AgCaS<sub>3</sub>Y (space group P2<sub>1</sub>/m, no. 11), (100)-oriented surface, 7.3-Å-thick slab | GGA-PBEsol | CBM depth below vacuum 4.2 eV
CsLiPbSe<sub>2</sub>, (001) film, thickness ≈ 10 Å, indices referred to the ordered cell, K substituted for the outermost Cs | mTASK | CBM depth below vacuum 1.1 eV